Calculated properties

When Co diffusion via vacancies in Ru-Al compound RuAl in Pm-3m, no. 221 (on Ru's site, paired with a vacancy of Ru) is calculated with RPBE on r²SCAN geometries (remark: not checked against measurements), the solute–vacancy binding enthalpy at 0 K (positive when the pair is bound) is 0.00 eV.